Calculated properties

## amorphous In-Ga-Zn oxide (In:Ga:Zn = 1:3:2), O atom (neighbours Ga at 1.85 Å (which has 4 O), Ga at 1.85 Å (3 O), Zn at 1.98 Å (4 O); 2.8 Å from the defect) at an O vacancy holding one H (charge 0; as H on metal; the missing O was bonded to 2 Ga and 1 Zn; nearest metals Ga at 1.7 Å, Zn at 2.0 Å, Ga at 2.8 Å, Ga at 3.3 Å and Ga at 3.3 Å)
r2SCAN meta-GGA results
remark: not checked against measurements; a learned potential made the glass; it may ionize in a larger cell; this form is never the stable one in HSE06
oxygen-17 isotropic hyperfine coupling (HFC): -79.0 MHz
principal ¹⁷O hyperfine coupling constant of smallest magnitude: -66.0 MHz
¹⁷O hyperfine tensor eigenvalue of second-largest magnitude: -67.0 MHz
largest-magnitude principal component of the oxygen-17 hyperfine interaction: -103 MHz

## two-atom system of uncharged N and Sr in free space, lowest electronic state identified
scalar-relativistic r2SCAN results
E(HOMO) at a distance of 0.45 Å: -3.69 eV
E(HOMO) at a distance of 0.5 Å: -3.32 eV
E(HOMO) at a distance of 0.6 Å: -2.82 eV
E(HOMO) at a distance of 0.7 Å: -2.60 eV
E(HOMO) at a distance of 0.8 Å: -2.54 eV
E(HOMO) at a distance of 0.9 Å: -2.52 eV

## hydroxylated hexagonal La2O3(0001), with 10.0 OH per nm², reaction OH* + aniline → NHPh* + H2O, 1.20 nm² cell
r2SCAN+rVV10 results
remark: the slab has a lower form; the surface has many forms, and lower ones may exist
transition-state Bader charge of the reacting O atom: -1.32 e
transition-state Bader charge of the reacting N atom: -1.29 e
transition-state Bader charge of the reacting H atom: 0.61 e

## InSb (space group F-43m), substitutional As on the In site at the (111) intrinsic stacking fault, charge state 0
r2SCAN (VASP) results
remark: not checked against measurements; the reference site may not be converged
segregation energy at the site closest to the fault plane (negative = bound): -0.037 eV

## interstitial C near the interface of SiO2 on 4H-SiC(1-100), 0.1 Å into the amorphous SiO2 from interface 1, bonded to 1 C + 1 O + 1 Si at charge +2, bonded to 1 C + 3 Si at charge -2
HSE06 hybrid DFT results
remark: one site in one model
net spin polarization N↑ − N↓ in charge state -1: 1 Bohr magnetons
d_min of the C atom (bond to C, q = -1): 1.476 Å
net atomic charge on the C atom from IAO population analysis, charge state -1: -0.68 e
Hirshfeld spin population of the most spin-polarized atom, C, charge state -1: 0.48 Bohr magnetons

## dissociation of adsorbed CH2C(CH2)C(CH)CH into adsorbed CH2C(CH2)CCH and adsorbed CH on the Ru/Si-terminated (110) surface of CsCl-type RuSi
rev-vdW-DF2 results
remark: not checked against measurements; the surface itself rearranges
reaction energy for separately adsorbed reactants and products: 0.47 eV

## a 3-atom Ir cluster on bare WC(0001), ending in W, unreacted with the surface
DFT (PBEsol) results
remark: the same calculation in r2SCAN+rVV10 missed its lab check
energy of the heaped or upright form less the flat-lying form: 3.61 eV

## non-crystalline HfO2 confined between the (001) faces of two Ti3AlC electrodes, O atom (bonded to 1 Al at 1.85 Å and 3 Hf at 2.04 to 2.76 Å; 1.8 Å into the amorphous HfO2 from the electrode's outer plane) in a stack
r2SCAN ΔSCF results
remark: atoms' shifts narrowly missed their lab check; one small model of the interface; the stack's own moments are left out; the shift's zero is unsure by a few tenths of an eV
O 1s binding energy shift relative to the average in amorphous HfO2 at 3 to 5.5 Å from the metal: -0.60 eV

## gas-phase dissociative electron attachment e⁻ + GaMe2(OMe) → GaMe(OMe)⁻ + CH3
ωB97M-V//ωB97X-D3(BJ) results
remark: not checked against measurements
reaction threshold energy from thermochemistry at 0 K: 1.73 eV

## a (001) superlattice of rock-salt MgO and BeO, 2 and 1 cation planes in turn, stress-free, space group Cc
r2SCAN+rVV10 results
remark: not checked against measurements; the rock-salt cell is probably only metastable; functionals give different forms of the rock-salt cell; functionals give different space groups
O contribution to the valence band maximum: 0.96
proportion of the conduction band edge derived from oxygen states: 0.49
proportion of the conduction band edge derived from beryllium states: 0.26
proportion of the conduction band edge derived from magnesium states: 0.24

## solid Co(C5Me5)2, molecular crystal, space group Cmce, 2 formula units per primitive cell
PBE0-D4//rev-vdW-DF2 results
remark: the same calculation in rev-vdW-DF2 missed its lab check on differences between like compounds; melting and decomposition are ignored; this method overstates metal-organics' vapor pressures, on average over tenfold; the crystal has an imaginary mode; a very soft mode may overstate the entropy and pressure
common logarithm of the equilibrium vapor pressure in Pa at 25 °C: 0.4
common logarithm of the equilibrium vapor pressure in Pa at 100 °C: 3.6
common logarithm of the equilibrium vapor pressure in Pa at 150 °C: 5.0
common logarithm of the equilibrium vapor pressure in Pa at 200 °C: 6.2
solid–vapour equilibrium temperature at 1 Torr: 335 K

## single Ca atom on S-deficient freestanding monolayer 1H-MoS2, one S atom removed from the top surface
r2SCAN+rVV10 results
remark: this method missed its lab check; an electronic state is unsure
transition-state energy for penetration relative to the free atom: 3.23 eV
energy change on moving one Ca atom from the bulk to the transition state for crossing the sheet: 5.47 eV
energy of the penetration transition state referenced to the adatom on the pristine sheet: 4.99 eV

## amorphous In-Ga-Zn oxide (In:Ga:Zn = 1:1:2), In atom (bonded to 5 O at 2.03 to 2.50 Å), defect-free, quenched sample 1
r2SCAN with semicore states results
remark: such values missed their lab check, which had only other elements; a learned potential made the glass
C_Q (e²qQ/h) of ¹¹⁵In: -233 MHz

## a-InGaZnO (In:Ga:Zn = 4:2:3), Ga atom (bonded to 4 O; 2.54 Å from the defect) at interstitial H (charge -1; as H on metal; nearest metals In at 1.8 Å, In at 2.1 Å, Zn at 2.5 Å, Ga at 2.5 Å and Zn at 3.2 Å)
r2SCAN meta-GGA results
remark: such values missed their lab check; a learned potential made the glass; usually not the lowest form at this charge
⁷¹Ga QCC (C_Q): 24.0 MHz
ηQ: 0.44

## amorphous hydrogenated silicon carbonitride (a-SiCN:H) containing 21 at.% hydrogen (Si46N32C26H28 model), reaction Si-H + HF → Si-F + H2 of one molecule with one Si-H bond, for the bond that gave the lowest TS in the search
r2SCAN on r2SCAN+rVV10 geometries results
remark: barely checked against measurements; the glass is a bond-switching model; this glass's gap and easiest reactions may be those of defects; probably about 0.2 eV too low, to judge by coupled cluster on molecules; a higher saddle may lie on the way
Ea (from the molecule's lowest state next to the bond): 0.73 eV

## a-InGaZnO (In:Ga:Zn = 10:1:1), O atom (bonded to 3 In at 2.06 to 2.13 Å), pristine structure from quench run 1
r2SCAN with semicore states results
remark: such values missed their lab check; a learned potential made the glass
oxygen-17 quadrupolar coupling C_Q: 4.34 MHz

## two-atom system of uncharged Be and Lu in free space, lowest state found, head-on (180° c.m. scattering), c.m. energies
scalar-relativistic Hartree-Fock results
remark: not checked against measurements
closest-approach distance at 1 eV: 2.051 Å
closest-approach distance at 3 eV: 1.789 Å
closest-approach distance at 10 eV: 1.392 Å
closest-approach distance at 30 eV: 1.079 Å
closest-approach distance at 100 eV: 0.800 Å
closest-approach distance at 300 eV: 0.574 Å

## wurtzite Al0.67Sc0.33N:Zn (6.25% of cation sites) with compensating N vacancies (2.08% of N sites), 0 GPa, Al29Sc16Zn3N47 quasirandom supercell, single configuration
r2SCAN meta-GGA results
c-axis longitudinal speed of sound under open-circuit conditions: 8.47 km/s

## clean GaAs(110) surface, reaction Sb (adatom) + As (top layer) → Sb (top layer) + As (adatom) (incorporation of an adatom), surface supercell of 1.35 nm²
RPBE//r2SCAN+rVV10 results
remark: not checked against measurements
reaction energy for incorporation (negative = exothermic): 0.23 eV

## a-InGaZnO (In:Ga:Zn = 3:1:1), O atom (of a hydroxyl; neighbours Ga at 1.85 Å (which has 4 O), In at 2.10 Å (5 O); H at 0.997 Å; 1.0 Å from the defect) at interstitial H (charge -1; as a hydroxyl; nearest metals Ga at 2.5 Å, In at 2.7 Å, In at 3.0 Å, In at 3.0 Å and In at 3.3 Å)
r2SCAN meta-GGA results
remark: such values missed their lab check; a learned potential made the glass; it may ionize in a larger cell; metals trap two of the electrons, and in HSE06 such forms are almost never as stable as charge +1; includes a lasting rearrangement of the glass
oxygen-17 quadrupolar coupling C_Q: 7.44 MHz
ηQ: 0.49

## gas-phase dissociative electron attachment e⁻ + Zn(NEt2)2 → Zn(NEt2)⁻ + NEt2
PBE0-D3(BJ)//ωB97X-D3(BJ) results
remark: not checked against measurements
reaction threshold energy from thermochemistry at 0 K: 1.73 eV

## Al (space group Fm-3m), Mo_Al-H_i pair, supercell of 108 sites, pair distance 1.77 Å, 3 shared host neighbours, H with 3 neighbouring Al
r2SCAN meta-GGA results
d_min(H-Al): 1.83 Å

## Si–Si bond cleavage in the silicon cluster model SiH(SiH3)2-SiH3 by HF and H3O⁺ in aqueous solution, 1 M pre-complexed etchant, +3 explicit H2O, associative route
ωB97M-V/SMD//B3LYP-D4 results
remark: this method missed its lab check
reactant-complex free energy at 25 °C, referenced to the free reactants: 32.0 kJ mol⁻¹
first transition-state Gibbs energy referenced to infinitely separated reactants (silicon–fluorine bond formation and 4 hydrogen transfers, 25 °C): 138.9 kJ mol⁻¹
G(adduct intermediate) − G(separated reactants) at 25 °C: 135.7 kJ mol⁻¹
free-energy change at 25 °C on going from the separated reactants to the second transition state (in which Si–Si breaks and H is transferred): 145.8 kJ mol⁻¹
Gibbs free energy change from the separated reactants to the product complex at 25 °C: -33.7 kJ mol⁻¹

## a-InGaZnO (In:Ga:Zn = 1:2:1), Ga atom (bonded to 4 O at 1.82 to 1.89 Å) (the lower in coupling of 2 such), pristine structure from quench run 2
r2SCAN with semicore states results
remark: such values missed their lab check; a learned potential made the glass
⁷¹Ga QCC (C_Q): -14.1 MHz